Calculated properties

[r2SCAN+rVV10] NbS2I2 (C2/m): mean Bader charge on niobium atoms = 1.61 e, mean Bader charge on sulfur atoms = -0.37 e, mean Bader charge on iodine atoms = -0.44 e
[r2SCAN+rVV10] CeAgIBr4 (C2/m): ΔEf = -1.23 eV atom⁻¹
[r2SCAN+rVV10] Cu5PdCl12 (P-1): calculated VBM–CBM gap = 0.69 eV
[r2SCAN+U] BiCoF5 (C2/c): Co spin moment magnitude (with SOC) = 2.61 μ_B
[r2SCAN+rVV10] C19H14N2O4 (P-1): dNN(H–N) = 1.01 Å, dNN(C–H) = 1.08 Å, dNN(C–O) = 1.24 Å, shortest C–C distance = 1.35 Å, dNN(C–N) = 1.36 Å
[DFT-r2SCAN] BiRhO3 (Cmcm): energy separation between the two highest valence bands = 0.36 eV
[r2SCAN+U] Cr2MoO6 (P42/mnm): ab-plane hole mass = 4.2 m_e, hole effective mass along the c axis = 12 m_e
[DFT-r2SCAN] Na2Ra4W2O11 (Amm2): tungsten 5d occupation number per atom = 3.1, centre of gravity of the occupied W 5d states with respect to the top of the valence band = -3.77 eV, oxygen 2p occupation number per atom = 5.1, centre of gravity of the occupied O 2p states with respect to the top of the valence band = -1.79 eV
[DFT-HSE06] LaYCu2O4 (P-3m1): calculated Eg^dir = 3.96 eV, calculated band gap including spin-orbit coupling = 3.83 eV
[DFT-r2SCAN] LaAuGa (P-6m2): imaginary dielectric function ε2 (interband only) at 3 eV = 8.8, imaginary dielectric function ε2 (interband only) at 5 eV = 8.7
[r2SCAN+rVV10] MgBeTe2 (I-42d): ⟨V_Bader⟩(Mg) = 7.5 Å³, ⟨V_Bader⟩(Be) = 3.1 Å³, ⟨V_Bader⟩(Te) = 49.5 Å³
[r2SCAN + SOC] CsNaPdAs2 (Cmcm): r²SCAN bandgap including SOC = 0.81 eV